r2SCAN+rVV10 gives a 4-atom Pd cluster on TiN(111) terminated by a complete O layer at the positions of the next N layer (lowest-energy structure found, unreacted with the surface) (remark: this method missed its lab check; an idealized termination) a cluster binding energy per atom vs. separated adatoms on the surface (positive = bound) of 0.73 eV, an adatom detachment energy (one atom, final state an isolated adatom) of 1.89 eV, a mean adsorption energy per atom relative to free atoms (positive = exothermic) of 2.55 eV and an energy required to break up into separate 2- and 2-atom clusters on the surface of 2.37 eV.

r2SCAN+rVV10 predicts that Sn ad-cluster of 3 atoms on Rh(111) (lowest-energy structure found, unreacted with the surface) (remark: this method missed its lab check; the program warned about an electronic state; the slab's magnetism may be an artefact) has a cluster binding energy per atom vs. separated adatoms on the surface (positive = bound) of 0.07 eV, an adatom detachment energy (one atom, final state an isolated adatom) of 0.11 eV and a mean adsorption energy per atom relative to free atoms (positive = exothermic) of 5.00 eV.

PBEsol gives a 4-atom Nb cluster on the bare RuAl(110) surface (lowest-energy structure found, unreacted with the surface) (remark: the same calculation in r2SCAN+rVV10 missed its lab check) a cluster binding energy per atom vs. separated adatoms on the surface (positive = bound) of -0.06 eV, an adatom detachment energy (one atom, final state an isolated adatom) of 0.16 eV, a formation energy per atom with respect to bulk metal of 0.52 eV and an energy required to break up into separate 2- and 2-atom clusters on the surface of 0.71 eV.

rev-vdW-DF2 predicts that a cluster of 5 Pd atoms on α-cristobalite SiO2(101) with 4.9 surface F per nm² (lowest-energy structure found, unreacted with the surface) (remark: the same calculation in r2SCAN+rVV10 missed its lab check; an atom lies within the surface) has a cluster binding energy per atom vs. separated adatoms on the surface (positive = bound) of 1.35 eV and an adatom detachment energy (one atom, final state an isolated adatom) of 1.80 eV.

RPBE gives a 5-atom Bi cluster on the bare TaC(100) surface (lowest-energy structure found, unreacted with the surface) (remark: the same calculation in r2SCAN+rVV10 missed its lab check) a cluster binding energy per atom vs. separated adatoms on the surface (positive = bound) of -0.07 eV, an adatom detachment energy (one atom, final state an isolated adatom) of 0.07 eV, a mean adsorption energy per atom relative to free atoms (positive = exothermic) of 2.20 eV and an energy required to break up into separate 3- and 2-atom clusters on the surface of 0.20 eV.

r2SCAN+rVV10 predicts that the Bi_4 cluster on a 1T-PtSe2 monolayer (lowest-energy structure found, unreacted with the surface) (remark: this method missed its lab check) has a cluster binding energy per atom vs. separated adatoms on the surface (positive = bound) of 1.53 eV, an adatom detachment energy (one atom, final state an isolated adatom) of 2.58 eV, a mean adsorption energy per atom relative to free atoms (positive = exothermic) of 2.15 eV and an energy required to break up into separate 2- and 2-atom clusters on the surface of 2.83 eV.

r2SCAN+rVV10 gives a supported Bi_6 cluster on W(110) with a half-monolayer (2×1) adlayer of O in 3-fold hollows (lowest-energy structure found, unreacted with the surface) (remark: this method missed its lab check; the flat form isn't level) a cluster binding energy per atom vs. separated adatoms on the surface (positive = bound) of -0.16 eV, an adatom detachment energy (one atom, final state an isolated adatom) of 0.04 eV, a mean adsorption energy per atom relative to free atoms (positive = exothermic) of 2.84 eV and an energy required to break up into separate 3- and 3-atom clusters on the surface of -0.73 eV.

r2SCAN+rVV10 predicts that Zn_4 on bare Si(100)-p(2×2) featuring buckled surface dimers, no passivation (lowest-energy structure found, unreacted with the surface) (remark: this method missed its lab check) has a cluster binding energy per atom vs. separated adatoms on the surface (positive = bound) of 0.17 eV, a formation energy per atom with respect to bulk metal of 0.01 eV, a mean adsorption energy per atom relative to free atoms (positive = exothermic) of 1.68 eV and an energy required to break up into separate 2- and 2-atom clusters on the surface of -0.10 eV.